Computed values

Zn2Hg3Te5 in I-4m2, (100) surface plane, 8.9 Å thick film by DFT (r2SCAN) → electron affinity χ 4.02 eV
PdSeO3, sheet by DFT (PBEsol) → electron affinity χ 4.30 eV